Relaxed structures from a DFT study of randomly placed Al vacancies in Al3Ni (Pnma); 6.2 per 100 lattice sites, or 8% of the Al sites

They can include metastable forms, forms that only their symmetry keeps from distorting, and reference structures, such as a clean host or a free molecule. Many lattices were held, and may come from another functional. Learned potentials proposed many of the starting structures, and made any amorphous part.

A periodic cell (132 Al and 48 Ni atoms), relaxed in PBEsol with the lattice free:
180
Lattice="14.1584 -0.0622 0.0315 -0.0318 0.0811 -12.2596 -0.0686 14.8664 -0.0879" pbc="T T T"
Ni 9.4 9.185 -12.277
Al 2.199 12.061 -12.3
Al 6.935 12.612 -12.256
Al 2.089 4.389 -12.227
Ni 11.7 5.733 -12.203
Al 11.629 8.118 -12.165
Ni 11.594 13.077 -12.165
Al 13.983 13.194 -12.22
Al 6.949 1.387 -12.108
Ni 9.32 1.77 -12.095
Al 14.032 1.989 -12.098
Al 9.442 6.711 -12.064
Al 1.559 7.004 -12.089
Al 0.018 9.144 -12.097
Al 7.028 9.732 -12.119
Al 4.081 0.441 -11.937
Al 11.73 0.654 -11.927
Al 9.334 11.527 -11.833
Al 9.961 4.169 -11.713
Al 4.455 10.712 -11.745
Al 12.549 4.268 -10.493
Al 13.298 6.867 -10.476
Al 1.528 0.489 -10.447
Al 3.455 5.845 -10.399
Al 5.92 14.238 -10.402
Al 7.98 3.064 -10.257
Al 3.189 8.672 -10.267
Ni 8.198 13.03 -10.29
Ni 5.695 1.899 -10.22
Al 3.42 2.472 -10.156
Al 5.64 4.31 -10.167
Ni 1.166 5.515 -10.185
Ni 8.134 5.605 -10.211
Al 5.906 6.879 -10.232
Al 8.193 8.247 -10.229
Ni 5.681 9.246 -10.182
Ni 12.756 9.338 -10.181
Al 10.425 9.682 -10.173
Al 12.892 11.733 -10.205
Ni 0.981 13.022 -10.222
Al 3.391 13.122 -10.183
Al 10.65 2.182 -10.115
Al 1.325 10.61 -10.081
Ni 12.963 1.793 -9.974
Al 0.851 3.16 -9.954
Al 10.539 13.254 -10.016
Al 8.703 0.442 -9.871
Al 13.109 14.325 -9.854
Al 6.389 11.55 -9.741
Al 3.986 10.857 -8.75
Al 9.709 4.291 -8.707
Al 4.472 0.598 -8.465
Al 11.721 7.944 -8.365
Al 9.118 11.628 -8.367
Al 9.378 6.764 -8.296
Al 2.12 6.953 -8.334
Al 0.041 8.945 -8.349
Ni 4.86 13.094 -8.28
Al 6.962 1.574 -8.201
Ni 2.33 1.899 -8.196
Al 2.435 4.337 -8.175
Al 14.039 5.37 -8.243
Ni 11.731 5.544 -8.177
Ni 4.612 5.674 -8.245
Al 7.036 9.505 -8.189
Al 7.328 13.634 -8.168
Ni 9.336 1.974 -8.058
Al 12.062 3.097 -8.073
Al 7.002 5.349 -8.124
Al 4.688 8.12 -8.083
Ni 9.446 9.195 -8.055
Ni 2.32 9.282 -8.147
Al 0.109 12.476 -8.083
Ni 11.922 12.967 -8.128
Al 11.29 0.459 -8
Al 0.029 1.42 -7.98
Al 11.82 10.578 -8.036
Al 2.005 14.301 -7.954
Al 4.951 3.355 -7.608
Al 5.976 11.587 -6.748
Al 7.92 3.349 -6.453
Al 1.124 10.605 -6.367
Al 3.452 12.596 -6.331
Al 10.492 13.106 -6.3
Al 13.158 14.306 -6.345
Al 3.473 1.48 -6.174
Al 10.518 5.31 -6.214
Ni 1.064 5.486 -6.17
Ni 8.227 5.698 -6.169
Al 12.908 6.838 -6.19
Al 8.249 8.007 -6.208
Ni 13.032 9.191 -6.237
Al 3.558 9.62 -6.236
Al 5.686 14.218 -6.165
Al 8.361 0.571 -6.061
Al 1.233 2.977 -6.097
Al 3.448 5.757 -6.113
Al 5.897 6.688 -6.069
Ni 5.918 9.199 -6.072
Ni 8.138 12.953 -6.065
Ni 5.931 1.769 -6.034
Ni 12.877 1.87 -5.988
Al 10.507 2.268 -5.964
Al 10.699 9.274 -5.999
Al 8.241 10.56 -5.962
Ni 1.118 12.991 -6.04
Al 13.034 4.251 -5.947
Al 1.351 7.893 -5.834
Al 12.773 11.566 -5.673
Al 4.657 3.329 -4.621
Al 2.364 14.509 -4.525
Al 6.991 5.102 -4.28
Al 4.779 10.667 -4.272
Al 0.174 1.409 -4.154
Ni 11.722 5.564 -4.188
Al 4.232 7.9 -4.195
Al 10.01 11.365 -4.219
Al 11.728 0.575 -4.115
Ni 2.489 2.075 -4.11
Al 9.443 4.056 -4.055
Al 9.376 6.717 -4.115
Ni 9.317 9.115 -4.062
Ni 2.332 9.416 -4.114
Al 14.058 9.451 -4.118
Al 6.896 12.708 -4.103
Ni 4.521 13.096 -4.051
Al -0.07 13.446 -4.08
Al 4.932 0.675 -3.967
Al 7.193 2.23 -4.033
Al 2.321 4.591 -4.035
Ni 4.667 5.602 -4.017
Al 14.111 5.726 -3.97
Al 6.955 8.963 -4.023
Al 2.185 11.83 -4.017
Ni 11.661 13.045 -4.045
Al 9.327 14.045 -4.038
Al 11.834 7.986 -3.901
Ni 9.532 1.667 -3.842
Al 12.117 3.203 -3.717
Al 12.886 11.489 -2.578
Al 1.369 7.845 -2.467
Al 1.161 3.051 -2.173
Al 5.717 4.203 -2.17
Ni 8.223 5.55 -2.216
Al 5.969 6.818 -2.227
Al 8.122 10.668 -2.156
Al 3.592 9.466 -2.057
Al 10.629 9.57 -2.115
Ni 8.082 13.068 -2.072
Al 8.302 0.605 -2.047
Ni 13.1 1.73 -2.009
Al 3.563 1.766 -2.042
Ni 6.009 1.813 -1.963
Al 10.656 5.316 -2.002
Al 5.478 11.634 -1.964
Ni 0.928 12.854 -2.03
Al 3.242 13.496 -2.027
Al 12.635 14.18 -1.962
Ni 1.094 5.5 -1.941
Al 3.419 5.92 -1.949
Al 8.344 7.974 -1.891
Ni 5.956 9.236 -1.948
Ni 13.008 9.156 -1.936
Al 1.08 10.468 -1.912
Al 10.435 12.524 -1.93
Al 5.844 14.266 -1.877
Al 1.167 0.369 -1.681
Al 10.745 2.031 -1.749
Al 8.268 3.203 -1.613
Al 13.138 6.713 -1.643
Al 13.111 4.108 -1.133
Al 4.757 3.025 -0.066
Al 7.183 5.311 -0.084
Ni 4.866 5.48 -0.088
Al 4.677 7.942 -0.121
Ni 2.368 9.389 -0.057
Al 11.963 10.618 -0.116
Ni 4.595 12.965 -0.105
Al 9.279 14.103 -0.065
Ni 2.314 1.924 -0.009

A periodic cell (132 Al and 48 Ni atoms), relaxed in PBEsol with the lattice free:
180
Lattice="14.1488 -0.0609 0.0363 -0.0359 0.0842 -12.2763 -0.0672 14.8646 -0.0918" pbc="T T T"
Ni 9.377 9.18 -12.277
Al 2.181 12.053 -12.319
Al 6.904 12.624 -12.264
Al 9.226 14.189 -12.334
Al 2.083 4.391 -12.24
Ni 11.688 5.736 -12.203
Ni 11.562 13.074 -12.189
Al 13.953 13.19 -12.219
Al 6.94 1.349 -12.128
Ni 9.313 1.764 -12.123
Al 14.028 1.995 -12.103
Al 9.413 6.697 -12.088
Al 1.576 7.013 -12.107
Al 11.593 8.121 -12.124
Al 0.021 9.138 -12.105
Al 7.018 9.714 -12.145
Al 4.077 0.451 -11.977
Al 11.727 0.654 -11.963
Al 9.303 11.533 -11.892
Al 9.969 4.14 -11.795
Al 4.456 10.727 -11.749
Al 1.509 0.503 -10.451
Al 12.505 4.284 -10.46
Al 13.31 6.873 -10.501
Al 3.449 5.846 -10.415
Al 5.889 14.237 -10.426
Al 7.967 3.075 -10.318
Al 5.89 6.893 -10.274
Al 3.192 8.684 -10.283
Ni 8.175 13.042 -10.309
Ni 5.697 1.909 -10.241
Al 3.415 2.472 -10.18
Al 5.633 4.323 -10.183
Ni 1.165 5.522 -10.187
Ni 8.102 5.618 -10.241
Al 8.192 8.236 -10.227
Ni 5.677 9.255 -10.193
Ni 12.734 9.346 -10.192
Al 10.392 9.729 -10.178
Al 12.879 11.734 -10.183
Ni 0.969 13.029 -10.234
Al 3.374 13.124 -10.21
Al 10.652 2.164 -10.148
Al 1.331 10.623 -10.094
Ni 12.963 1.797 -9.977
Al 0.84 3.173 -9.957
Al 10.511 13.211 -10.013
Al 8.689 0.459 -9.876
Al 13.077 14.329 -9.868
Al 6.391 11.551 -9.736
Al 9.786 4.343 -8.932
Al 3.982 10.87 -8.765
Al 4.503 0.624 -8.466
Al 11.706 7.945 -8.41
Al 0.033 8.978 -8.367
Al 9.008 11.621 -8.361
Ni 4.595 5.686 -8.263
Al 2.13 6.967 -8.343
Ni 4.833 13.113 -8.297
Al 6.986 1.651 -8.212
Ni 2.332 1.904 -8.212
Al 2.419 4.347 -8.188
Al 14.026 5.408 -8.237
Ni 11.721 5.547 -8.171
Al 9.359 6.752 -8.247
Ni 2.319 9.298 -8.166
Al 7.051 9.525 -8.19
Al 7.299 13.704 -8.198
Ni 9.37 2.019 -8.08
Al 12.014 3.079 -8.059
Al 6.99 5.35 -8.146
Al 4.703 8.135 -8.107
Ni 9.455 9.197 -8.059
Al 0.117 12.503 -8.086
Ni 11.92 12.974 -8.123
Al 11.262 0.444 -7.997
Al 0.028 1.415 -7.976
Al 11.752 10.588 -8.017
Al 2.047 14.294 -7.972
Al 4.926 3.363 -7.635
Al 6.019 11.598 -6.812
Al 7.973 3.394 -6.455
Al 1.139 10.612 -6.365
Al 10.429 5.123 -6.268
Al 3.464 12.583 -6.331
Al 10.455 13.035 -6.313
Al 13.118 14.304 -6.318
Al 3.473 1.479 -6.191
Ni 1.058 5.487 -6.165
Ni 8.18 5.753 -6.195
Al 12.794 6.833 -6.184
Al 8.219 8.057 -6.212
Ni 13.044 9.19 -6.246
Al 3.553 9.595 -6.245
Al 5.674 14.221 -6.164
Al 8.343 0.591 -6.053
Ni 5.933 1.785 -6.055
Al 1.24 2.98 -6.102
Al 3.438 5.761 -6.122
Al 5.882 6.7 -6.082
Ni 5.913 9.216 -6.079
Ni 8.087 12.987 -6.111
Ni 12.879 1.867 -5.973
Al 13.034 4.25 -5.963
Al 10.707 9.184 -5.999
Ni 1.125 12.998 -6.043
Al 10.505 2.242 -5.941
Al 1.284 7.898 -5.863
Al 8.276 10.614 -5.865
Al 12.8 11.573 -5.702
Al 4.645 3.366 -4.686
Al 2.375 14.516 -4.54
Al 7.002 5.111 -4.288
Ni 11.662 5.523 -4.252
Al 4.788 10.704 -4.315
Al 0.187 1.4 -4.154
Al 9.366 6.691 -4.175
Al 4.249 7.922 -4.181
Al 10.27 11.225 -4.202
Al 11.71 0.579 -4.094
Ni 2.5 2.087 -4.122
Ni 2.322 9.418 -4.134
Al 14.029 9.442 -4.109
Al 6.883 12.704 -4.121
Ni 11.683 13.054 -4.056
Al -0.05 13.439 -4.078
Al 9.311 13.971 -4.064
Al 4.924 0.712 -3.981
Al 7.182 2.251 -4.043
Al 9.468 4.014 -3.969
Al 2.292 4.61 -4.049
Ni 4.666 5.614 -4.028
Al 6.946 8.963 -4.026
Ni 9.321 9.095 -4.042
Al 2.185 11.831 -4.018
Ni 4.51 13.122 -4.049
Ni 9.502 1.619 -3.853
Al 14.046 5.751 -3.949
Al 11.83 7.921 -3.82
Al 12.165 3.209 -3.708
Al 1.414 7.836 -2.498
Al 12.872 11.491 -2.545
Al 1.159 3.054 -2.177
Al 5.7 4.193 -2.201
Ni 8.237 5.532 -2.214
Al 5.969 6.807 -2.22
Al 8.132 10.666 -2.21
Al 8.284 0.577 -2.069
Al 3.564 1.8 -2.05
Al 3.594 9.52 -2.076
Al 10.623 9.537 -2.065
Ni 8.043 13.054 -2.063
Ni 13.092 1.727 -1.994
Ni 6.007 1.81 -1.959
Al 10.696 5.403 -2.022
Al 3.418 5.899 -1.961
Ni 5.95 9.222 -1.955
Al 5.5 11.628 -1.974
Ni 0.91 12.843 -2.015
Al 3.223 13.474 -2.031
Al 12.642 14.173 -1.963
Ni 1.094 5.498 -1.946
Al 8.35 7.959 -1.907
Ni 12.998 9.152 -1.916
Al 1.071 10.454 -1.916
Al 10.402 12.548 -1.95
Al 5.812 14.264 -1.907
Al 10.726 2.012 -1.777
Al 1.172 0.366 -1.676
Al 8.229 3.176 -1.588
Al 13.239 6.742 -1.471
Al 13.095 4.107 -1.111
Al 4.775 3.03 -0.066
Al 7.163 5.296 -0.096
Ni 4.849 5.486 -0.097
Al 4.648 7.952 -0.144
Ni 2.381 9.388 -0.067
Al 11.964 10.615 -0.085
Ni 4.575 12.967 -0.113
Ni 2.317 1.923 -0.017

A periodic cell (132 Al and 48 Ni atoms), relaxed in PBEsol with the lattice free:
180
Lattice="-7.1546 0.0044 8.1581 0.0129 14.8654 0.0157 -14.2803 -0.0223 -8.1372" pbc="T T T"
Al -13.597 7.797 -6.373
Al -13.232 0.515 -6.211
Ni -15.457 1.94 -6.164
Al -12.916 10.556 -6.17
Al -15.435 11.711 -6.16
Al -10.79 1.664 -6.102
Al -13.128 3.087 -6.136
Al -15.386 4.501 -6.064
Ni -12.95 5.478 -6.119
Ni -15.54 9.301 -6.123
Ni -13.127 12.999 -6.089
Al -15.657 14.382 -5.899
Ni -9.551 12.975 -4.319
Al -9.575 3.11 -4.18
Al -14.149 9.033 -4.157
Al -16.593 10.403 -4.154
Al -11.864 14.293 -4.168
Ni -12.067 1.827 -4.085
Al -16.675 2.886 -4.144
Al -12.032 4.287 -4.073
Ni -16.684 5.357 -4.106
Ni -9.442 5.513 -4.053
Al -14.383 6.018 -4.072
Al -11.915 6.901 -4.12
Al -9.556 7.979 -4.099
Ni -11.733 9.322 -4.15
Ni -16.571 12.82 -4.091
Al -14.462 1.53 -4.045
Al -16.536 7.753 -4.024
Al -9.269 10.632 -3.97
Al -11.732 11.678 -4.037
Al -7.185 12.644 -4.045
Al -14.236 12.79 -3.997
Al -9.339 0.455 -3.932
Al -7.662 4.1 -2.551
Al -5.999 10.586 -2.256
Ni -15.448 9.237 -2.182
Al -17.868 13.541 -2.224
Al -15.459 14.334 -2.239
Al -5.759 0.815 -2.092
Al -17.785 1.538 -2.143
Ni -8.359 1.759 -2.071
Al -13.241 3.122 -2.081
Al -15.558 4.47 -2.122
Ni -12.972 5.503 -2.1
Al -17.799 5.923 -2.085
Al -8.347 6.661 -2.103
Ni -8.31 9.173 -2.143
Al -13.21 10.586 -2.123
Ni -12.835 13 -2.089
Al -10.451 13.127 -2.138
Al -13.037 0.532 -2.004
Al -10.714 2.111 -2.035
Al -10.561 5.08 -1.988
Ni -5.894 5.631 -2.041
Al -6.032 7.99 -1.953
Al -17.852 9.344 -1.957
Al -10.71 9.46 -2.002
Ni -5.907 13.019 -2.042
Ni -15.443 1.945 -1.904
Al -13.437 7.845 -1.855
Al -15.985 11.545 -1.836
Al -3.544 12.821 -1.799
Al -7.964 14.238 -1.632
Al -8.324 11.582 -1.377
Al -18.545 11.471 -0.409
Al -4.955 4.105 -0.292
Al -2.569 0.485 -0.212
Ni -2.331 5.475 -0.18
Al -4.54 6.769 -0.198
Al -16.32 7.899 -0.224
Al -11.41 11.526 -0.153
Ni -12.004 1.669 -0.106
Al -19.083 4.284 -0.126
Al -14.335 5.618 -0.086
Al -11.755 6.739 -0.097
Ni -4.847 9.265 -0.075
Al -2.6 10.665 -0.104
Al -14.172 12.665 -0.096
Ni -16.62 13.071 -0.081
Al -16.579 0.561 0
Al -9.632 0.735 0.01
Ni -19.129 1.806 -0.046
Al -7.056 1.828 -0.044
Ni -4.635 1.791 -0.04
Al -9.197 3.444 0.019
Al -7.181 5.402 0.006
Ni -16.741 5.533 -0.036
Al -21.392 5.773 -0.002
Ni -9.514 5.806 0
Al -9.487 8.22 0.009
Ni -19.197 9.179 0.046
Ni -12.029 9.23 -0.047
Al -7.237 9.612 -0.029
Al -14.463 9.708 -0.043
Al -5.377 11.716 0.032
Ni -9.508 13.174 -0.002
Al -11.896 14.136 0.04
Al -19.111 14.191 -0.021
Al -16.658 3.174 0.099
Ni -2.161 13.035 0.1
Al -14.259 2.134 0.179
Al -12.113 4.062 0.193
Al -1.993 7.854 0.156
Al -5.353 14.365 0.241
Al -2.531 3.118 0.269
Al -18.769 6.879 0.314
Al -8.233 11.661 1.432
Al -6.068 7.93 1.684
Al -15.784 11.44 1.659
Al -7.897 14.384 1.75
Al -13.032 8.033 1.836
Ni -8.474 1.898 1.912
Al -10.884 2.284 1.915
Ni -13.01 5.629 1.927
Al -3.36 5.862 1.942
Al -17.742 9.298 1.859
Al -10.609 9.795 1.937
Al -17.937 12.879 1.885
Al -3.607 13.021 1.948
Al -13.043 0.704 2.032
Al -6.017 3.08 1.99
Ni -5.751 5.59 1.953
Al -8.382 6.635 2.018
Ni -15.429 9.091 2.029
Al -3.619 9.062 2.005
Al -13.14 10.691 2.016
Al -15.371 14.128 2.02
Al -3.652 1.363 2.124
Ni -15.59 1.718 2.09
Al -17.667 5.123 2.076
Al -10.634 5.196 2.075
Ni -8.296 9.176 2.078
Ni -5.967 12.874 2.067
Al -10.568 12.982 2.061
Ni -13.048 13.096 2.072
Al -15.376 6.644 2.177
Al -14.786 4.063 2.368
Al -6.041 10.51 2.361
Al -5.048 14.482 3.668
Al -7.171 1.628 3.842
Al -9.416 3.32 3.806
Al -9.598 0.574 3.923
Al -4.609 4.345 3.934
Al -7.138 5.192 3.884
Al -9.728 8.079 3.88
Ni -11.828 1.674 4.001
Al -12.509 4.062 3.987
Ni -9.407 5.71 4.041
Al -12.1 6.694 4.008
Al -4.929 6.948 3.984
Al -14.251 9.068 3.995
Ni -11.938 9.195 3.987
Al -11.609 11.576 4.038
Al -7.268 12.803 4.018
Al -14.199 2.002 4.06
Ni -4.845 1.97 4.084
Al -7.131 8.745 4.083
Ni -4.786 9.354 4.107
Al -11.964 14.164 4.125
Al -4.595 11.82 4.186
Ni -9.656 13.047 4.221
Al -8.967 10.731 4.262
Al -6.436 10.719 5.781
Al -5.915 3.126 5.935
Al -10.745 5.237 5.883
Al -8.378 6.795 5.931
Al -6.002 0.544 6.015
Ni -8.321 1.729 5.967
Al -10.728 2.315 5.996
Ni -5.935 5.539 6.003
Ni -5.865 13.042 6.025
Al -10.721 9.234 6.065
Ni -8.373 9.166 6.109
Al -8.319 14.03 6.111
Al -8.34 4.15 6.2
Al -5.953 7.98 6.348
Al -7.249 1.907 8.032
Al -7.021 12.561 8.006
Al -7.226 9.713 8.105
